Computed values

Formula & System & Method & Electron affinity [eV] \\
\hline
calcite-type GaBO₃ & (011̄2) facet, half a plane of BO termination above O, from the bulk band edges & HSE06 & 3.58 \\